Computed values

According to GGA-PBE, gallium(III) nitride (GaN) (uniaxial ε_[0001] = +2%, ε⊥ = 0) has an E_strained − E_unstrained of 5.163 meV/atom and a σ (uniaxial, tension positive) of 6.789 GPa.